formula & space group & case & theory & remark & result \\
\hline
the aqueous reaction HF + Ge(OH)3(NHGe(OH)3) → Ge(OH)3(NH2) + GeF(OH)3 & - & undissociated molecules at 1 mol/L in pure water, no explicit solvent & LC-ωPBE-D3(BJ)/SMD//B3LYP-D4 & checked against only a few measurements; the continuum hydrates HF too weakly & free energy of reaction ΔG$_{r}$ (T = 25 °C) -41.1 kJ/mol \\
pristine W(110) & - & reaction Hf(MeCp)2Me(OMe) → Hf(MeCp)2(OMe)* + Me* (Hf(MeCp)2Me(OMe) = methoxo(methyl)bis(methylcyclopentadienyl)hafnium) at a full inhibitor layer of acetic acid (bound by AcOH → C2H3O2* + ½ H2; 7.4 per nm²), 1.48 nm² supercell, gas pressure 10 Pa & transition-state theory on rev-vdW-DF2//r²SCAN+rVV10 & not checked against measurements; from a constrained structure, not a true saddle; its electronic state is in doubt; with estimated vibrations & lg(k/s⁻¹) for the reaction starting from the adsorbed state, 250 °C -58.6 \\
clean Si(100)-p(2×2) with buckled dimers & - & Cl atom (in Cl2Hf; bonded to Hf; one of 2 alike) of reacted HfCl4 (split into Cl2Hf (on Si) and 2 × Cl (on Si)), surface concentration Γ = 0.85 nm⁻² & r²SCAN ΔSCF on r²SCAN+rVV10 geometries & its lab check passed, but had no case like this; other products may be lower & Cl 2p3/2 XPS binding energy referred to the vacuum level of the surface before adsorption and calibrated to a single measured peak 204.11 eV \\
cubic HfO$_{2}$ (111) slab model (space group P-43m, 5 cation layers, no substrate) & - & at +3% biaxial strain, bare, held to its symmetry & r²SCAN+rVV10 & not checked against measurements; keeps its phase only while its symmetry is held & cation interlayer distance d_1,2, counted from the positive polar face 2.789 Å; cation interlayer distance d_2,3, counted from the positive polar face 2.832 Å; cation interlayer distance d_3,4, counted from the positive polar face 2.828 Å; cation interlayer distance d_4,5, counted from the positive polar face 2.785 Å \\
otherwise clean Si(001)-2×1 with one P atom occupying the closest equivalent top site that is not bonded to the site & - & reaction GeH3* → GeH2* + H* (decomposition of an adsorbed fragment; the group's H moves to a surface Si atom that is three or more bonds from its site, and its Ge atom bonds to a surface P atom that is two bonds from its site) at the two atoms of one dimer (Si-GeH3 and Si-H), in-plane supercell area 2.36 nm² & rev-vdW-DF2//r²SCAN+rVV10 & not checked against measurements; a bare dimer is flat rather than buckled in some state & net energy change on reaction, ΔE -0.21 eV; ΔE to the best-site product found -0.91 eV \\
amorphous phase of In-Ga-Zn-O with 1:1:2 cation stoichiometry & - & Zn atom (bonded to 4 O; 3.62 Å from the defect) at an O vacancy holding one H (charge +1; as H on metal; the missing O was bonded to 2 Ga and 1 Zn; nearest metals Ga at 1.8 Å, Ga at 2.1 Å, Ga at 3.2 Å, Zn at 3.4 Å and Zn at 3.4 Å) & HSE06 on r²SCAN geometries & such values missed their lab check; a learned potential made the glass; includes a lasting rearrangement of the glass & nuclear quadrupole coupling constant C_Q of ⁶⁷Zn -15.8 MHz \\
cluster of 3 Mo atoms on a MoSe$_{2}$ monolayer & - & energetically best mounded or standing shape & r²SCAN+rVV10 & - & minimum intra-cluster Mo-Mo bond length 2.08 Å; nearest-neighbour distance to surface Se 2.49 Å; Q$_{Bader}$ of the cluster 0.73 e; Hirshfeld net spin population N↑ − N↓ of the cluster 1.1 μB; cluster–support adhesion energy, E$_{adh}$ (gas-phase cluster fixed in the adsorbed geometry as reference, positive for binding) 2.84 eV \\
pristine Mo(110) & - & reaction [C4H9S]* + Mo(cht)(CO)3 → [C4H9S]Mo(cht)(CO)2* + CO (Mo(cht)(CO)3 = tricarbonyl(cycloheptatriene)molybdenum) at a full inhibitor layer of butanethiol (bound by BuSH → C4H9S* + ½ H2; 5.9 per nm²), in-plane cell area 1.54 nm² & r²SCAN+rVV10 & not checked against measurements; the separated products may be too high & ΔE, separated reactants → separated products 2.26 eV \\
hydrogenated amorphous SiC with 42 atomic percent hydrogen (simulated as Si$_{40}$C$_{44}$H$_{60}$) & - & reaction Si-CH3 + H2 → Si-H + CH4 of one molecule with one Si-CH3 bond, at one 1.88 Å bond picked for a low transition state and for a low product, with the attacked Si bonded to 2 C and 2 Si, and the leaving C to 3 H and 1 Si at angles of 108°, 109° and 114° to the bond & r²SCAN+rVV10 & barely checked against measurements; the glass is a bond-switching model; other bonds change too; probably about 0.2 eV too low, to judge by coupled cluster on molecules & energy of the transition state with respect to the separated reactants (free molecule and glass) 2.58 eV; E$_{TS}$ − E(lowest state of the molecule beside the bond) 2.05 eV \\
gaseous SOCl⁻ & - & triplet, anion of: chlorooxosulfur & ωB97X-D3(BJ) & a ground state's spin is unsure & Hirshfeld atomic charge of S 0.11 e; Hirshfeld atomic charge of O -0.31 e; Hirshfeld atomic charge of Cl -0.80 e; Hirshfeld N$_{α}$ − N$_{β}$ for the S atom 1.30; Hirshfeld N$_{α}$ − N$_{β}$ for the O atom 0.66; Hirshfeld N$_{α}$ − N$_{β}$ for the Cl atom 0.04 \\
4H-SiC (P63mc) with a substitutional Te concentration of 1.0×10²¹/cm³ (2.08% of C lattice sites) & - & periodic array of neutral dopants, site beside 4 Si (hexagonal), at the undoped r2SCAN lattice, site symmetry m, no spin-orbit coupling & TASK on r²SCAN geometries & not checked against measurements; another form is close in energy, and other methods may prefer it; one dopant per cell can't show mixed charge states & ratio of free-carrier concentration in the host bands to dopant concentration 0.00 \\
GaAs & - & H substituting for As, neutral, off-site H, vacancy–interstitial-like, defect concentration 1×10²⁰ cm⁻³ & HSE06 (partly with r²SCAN force constants) + T-matrix and Boltzmann transport & the same calculation in r2SCAN missed its lab check; from a small supercell, whose images affect the defect strongly; rough, as an atom is too loosely held to be harmonic & LTC at 300 K with a 20 nm boundary MFP 4.48 W/(m·K); LTC at 300 K with a 100 nm boundary MFP 6.86 W/(m·K); LTC at 300 K with a 1000 nm boundary MFP 9.21 W/(m·K) \\
gaseous SeO3 & - & name: selenium trioxide & r²SCAN-D4//ωB97X-D3(BJ) & not checked against measurements & adiabatic ionization potential 12.22 eV; vertical EA 1.54 eV; vertical electron detachment energy of the anion 4.06 eV \\
CCC* on Si-terminated t-WSi$_{2}$(112) & - & - & rev-vdW-DF2 & this method missed its lab check; the surface itself rearranges & formation energy relative to CH$_{4}$(g) and H$_{2}$(g) 5.26 eV \\
monoclinic ordered Hf$_{0.5}$Zr$_{0.5}$O$_{2}$ & Pc & F substituting for O paired with Si substituting for Hf, polar orthorhombic phase, alternating Hf/Zr (001) layers, charge state -1, O site coordinated by 2 Hf (2.13–2.25 Å) and 2 Zr (2.13–2.26 Å) & r2SCAN & such values missed their lab check, which had only other elements & Zr 3d initial-state CLS (binding-energy scale, perfect-crystal reference) of one atom at a distance of 2.4 Å from the defect centre 0.09 eV; Zr 3d initial-state CLS (binding-energy scale, perfect-crystal reference) of one atom at a distance of 2.7 Å from the defect centre 0.00 eV; Zr 3d initial-state CLS (binding-energy scale, perfect-crystal reference) of one atom at a distance of 4.2 Å from the defect centre -0.37 eV; Zr 3d initial-state CLS (binding-energy scale, perfect-crystal reference) of one atom at a distance of 5.0 Å from the defect centre -0.28 eV \\
orthorhombic TiSi$_{2}$ & Fddd & randomly distributed substitutional Si on Ti sites, c = 11.9/100 per lattice site, or 36% relative to Ti sites only, static ions, directional average & PBEsol + Kubo-Greenwood & not checked against measurements; the lattice partly rebuilt itself on relaxing; a cell changed shape, which a film might not allow; not fully relaxed & residual resistivity ρ$_{0}$ 122 μΩ cm; ratio of residual resistivity ρ$_{0}$ to defect content 10 μΩ cm per % of sites \\
H_i defect in amorphous Ga-Zn oxide, cation ratio Ga:Zn = 1:5 & - & 150-atom supercell, sample 1 & HSE06 (relaxed in HSE06) + transition-state theory with r²SCAN prefactors & a learned potential made the glass; the activation energy is too high, to judge by measurements & log10 of the defect diffusion coefficient in cm²/s at 100 °C, with the Fermi level at the CBM and trapping at charge -1 -19.8; log10 of the defect diffusion coefficient in cm²/s at 200 °C, with the Fermi level at the CBM and trapping at charge -1 -15.7; log10 of the defect diffusion coefficient in cm²/s at 300 °C, with the Fermi level at the CBM and trapping at charge -1 -13.0; log10 of the defect diffusion coefficient in cm²/s at 400 °C, with the Fermi level at the CBM and trapping at charge -1 -11.2 \\
gas-phase ion-pair formation e⁻ + ZrCl4(SMe2) → ZrCl4⁻ + Me2S⁺ + e⁻ & - & - & r²SCAN-D4//ωB97X-D3(BJ) & not checked against measurements & thermochemical reaction threshold ΔE(0 K) 7.61 eV \\
the gas-phase dissociation WO2(NMe2)2⁺ → WO2(NMe2) + NMe2⁺ & - & - & ωB97M-V//ωB97X-D3(BJ) & not checked against measurements; a ground state's spin is unsure; the ion is taken intact, though it has a lower isomer & dissociation energy at 0 K 4.38 eV \\
amorphous In-Ga-Zn oxide (In:Ga:Zn = 4:2:3) & - & Zn atom (bonded to 3 O; 3.77 Å from the defect) at interstitial H (charge -1; as H on metal; nearest metals Zn at 1.6 Å, Zn at 2.0 Å, Ga at 2.5 Å, In at 3.2 Å and In at 3.2 Å) & LAK on r²SCAN geometries & such values missed their lab check; a learned potential made the glass; usually not the lowest form at this charge & nuclear quadrupole coupling constant C_Q of ⁶⁷Zn 51.6 MHz \\
the reaction Ru(hfac)2* + O* → Ru(CF3C(O)CC(CF3)O)(hfac)* + OH* on Ru(0001) & - & hfac: hexafluoroacetylacetonate & r²SCAN+rVV10//rev-vdW-DF2 & this method puts whole depositions too far uphill & reaction energy at infinite separation of the adsorbed species 1.08 eV \\
I-loss channel forming CClBr$_{2}$⁻ in DEA to gaseous CClBr$_{2}$I & - & - & B2GP-PLYP-D3(BJ)//ωB97X-D3(BJ) & not checked against measurements & thermochemical reaction threshold ΔE(0 K) -0.50 eV \\
amorphous Al$_{2}$O$_{3}$ with 7.2 OH per 100 Å² of surface & - & reaction O-H* + Ru(tmm)(CO)3 → O-Ru(CO)3(tmm·H)* (Ru(tmm)(CO)3 = tricarbonyl(trimethylenemethane)ruthenium), 1.11 nm² supercell, gas pressure 10 Pa & transition-state theory on ωB97M-V//r²SCAN+rVV10 & r2SCAN+rVV10 missed its lab check on sticking probabilities; a lower path may exist; one patch of a glass that a learned potential made; the slab has a lower form; with estimated vibrations & lg(k/s⁻¹) for the reaction starting from the adsorbed state, 250 °C 1.1 \\
gas-phase dissociative electron attachment e⁻ + FeCpH(CO)2 → FeH(CO)2 + Cp⁻ & - & - & PBE0-D3(BJ)//ωB97X-D3(BJ) & not checked against measurements; the double hybrid and the other functionals disagree; a ground state's spin is unsure & thermochemical reaction threshold ΔE(0 K) 2.18 eV \\